orthorhombic Ca<sub>2</sub>Co<sub>2</sub>O<sub>5</sub> (Pbam), Pb atom occupying a Co lattice site (Pb<sub>Co</sub>), 1/8 substitution
functional: HSE06 hybrid DFT
net spin moment of the cell: 13.63 μB
largest spin moment on one atom: 1.827 μB